LuO<sub>2</sub> in C2/m
functional: HSE06
calculated largest gap near E<sub>F</sub>: 5.929 eV
calculated HOMO-LUMO gap: 5.929 eV

Sr<sub>2</sub>Cd<sub>2</sub>P<sub>3</sub> in C2/m
functional: PET-OMAD-S (machine-learned potential)
E<sub>form</sub>: -0.75 eV per atom

NbGeAs(100) surface in P4/nmm, 10.7 Å film
functional: r2SCAN
⟨d<sub>NN</sub>⟩: 2.625 Å
geometric slab thickness excluding atomic radii: 9.268 Å
min. internuclear distance: 2.566 Å

TaCo<sub>4</sub>Ag in F-43m, O<sub>i</sub><sup>0</sup>, 24-atom cell, from the pure elements
functional: PBEsol
defect formation energy: -0.45 eV

VGaO<sub>2</sub>(11-20) surface in R-3m, 8.3 Å film
functional: r2SCAN
average DOS within approximately ±0.2 eV of the Fermi level: 0.306 states/eV per atom

Ag3Sn in Imm2, (100) surface, 9.4 Å film
functional: PBEsol
surface energy: 0.84 J/m2

CoCuSn<sub>4</sub> in R-3m
functional: SevenNet-l3i5 (machine-learned potential)
C44: 22.02 GPa
ν<sub>H</sub>: 0.387
polycrystalline longitudinal sound velocity: 3.461 km/s
aggregate shear-wave velocity V<sub>S</sub>: 1.484 km/s
θ<sub>D</sub> from elastic constants: 179.6 K

Sc<sub>4</sub>CoSb(010) surface in C2/c, 12.2 Å film
functional: PET-OMat-S+D3(BJ) (machine-learned potential)
surface energy: 1.02 J/m2

Pt2Pd3 in I4/mmm, neutral Pt vacancy, 25-atom cell
functional: PBEsol
average DOS within approximately ±0.4 eV of the Fermi level: 1.601 states/eV per atom

Mo<sub>2</sub>P<sub>3</sub>As(010) surface in Cm, 4.7 Å film
functional: HSE06
average DOS within approximately ±0.2 eV of the Fermi level: 0.450 states/eV per atom

silver(II) sulfate in P-1
functional: r2SCAN+D3(BJ)
average DOS within approximately ±0.4 eV of the Fermi level: 0.316 states/eV per atom

Ba<sub>3</sub>Zn<sub>4</sub>Ga<sub>2</sub> in C2/m, Ge<sub>Ga</sub>, 16.7% Ge
functional: r2SCAN
relative change in volume per atom: -0.496 %

TaPt(001) surface in Pmma, 19.9 Å film
functional: PBEsol
average DOS within approximately ±0.2 eV of the Fermi level: 0.846 states/eV per atom

BaRh<sub>2</sub>Ge<sub>2</sub>(101) surface in I4/mmm, 7.9 Å film
functional: HISS
E<sub>vac</sub> − E<sub>F</sub>: 3.85 eV

Sc<sub>5</sub>Ga<sub>2</sub>Si in Fmmm, Sc<sub>Ga</sub><sup>0</sup>, 32-atom cell, from the pure elements
functional: r2SCAN+SOC
remark: doubtful: it includes the strain energy of another functional's geometry
defect formation energy: 3.19 eV

Ca<sub>5</sub>In in P4/mmm, Pb<sub>In</sub>, 1 in 4
functional: HISS
average DOS within approximately ±0.4 eV of the Fermi level: 0.655 states/eV per atom

Ba<sub>2</sub>TiSnO<sub>6</sub> in Fm-3m, Ti<sub>Sn</sub><sup>0</sup>, 40-atom cell
functional: B3LYP
calculated largest gap near E<sub>F</sub>: 4.703 eV
calculated HOMO-LUMO gap: 4.703 eV

GaB<sub>2</sub>P<sub>2</sub>Sb in P3m1, Ge<sub>P</sub> (next to 3 B and 1 Ga), 1 in 8
functional: r2SCAN
ΔE<sub>sub</sub>: 0.37 eV

Sn2Se3 in R-3c, (0001) surface, 9.7 Å film
functional: HSE06
remark: doubtful: this k-mesh is coarse for a metal
E<sub>vac</sub> − E<sub>F</sub>: 4.75 eV

Ta<sub>2</sub>CoAl<sub>3</sub> in R-3m
functional: AM05
average DOS within approximately ±0.4 eV of the Fermi level: 0.754 states/eV per atom

MoPt<sub>9</sub>In<sub>2</sub> in P4/mmm
functional: HSE06
average DOS within approximately ±0.4 eV of the Fermi level: 0.444 states/eV per atom

Na<sub>2</sub>ZrTeO<sub>6</sub>(11-20) surface in R-3, 11.1 Å film
functional: sX-LDA
ionization potential: 7.78 eV

24R-SiC in R3m, Ga substituting for Si (site 3 of 8), 12.5% Ga
functional: HSE06
remark: doubtful
calculated largest gap near E<sub>F</sub>: 1.251 eV
total magnetization of the cell: 0.000 Bohr magnetons
maximum site-projected spin moment: 0.000 Bohr magnetons
experiment: undoped SiC (24R, R3m): band gap 2.73 eV (8 K, exciton energy gap)

Fe<sub>2</sub>Pt(001) surface in I4<sub>1</sub>/amd, 16.9 Å film
functional: r2SCAN
average DOS within approximately ±0.2 eV of the Fermi level: 0.738 states/eV per atom
maximum site-projected spin moment: 3.397 Bohr magnetons